First-principles data

Ir in Fm-3m, dissolved Al by optB86b-vdW on r2SCAN geometries (remark: the same calculation in r2SCAN missed its lab check on differences between solutes) -> Q_vac (equilibrium, from the most stable site) 4.11 eV
Cu in Fm-3m, aluminum impurity atoms dissolved by PBEsol on r2SCAN geometries (remark: the same calculation in r2SCAN missed its lab check on differences between solutes) -> Q_vac (equilibrium, from the most stable site) 1.95 eV